Simulation summary

1. RbAuO in I4/mmm: r2SCAN meta-GGA net moment 0.00 μB/atom
2. cubic V2RuSi in F-43m, no. 216: r2SCAN meta-GGA net moment 0.49 μB/atom
3. CsSrI3 in Pnma: r2SCAN meta-GGA net moment 0.00 μB/atom
4. hexagonal Lu5Si3 in P63/mcm, no. 193: r2SCAN meta-GGA net moment 0.00 μB/atom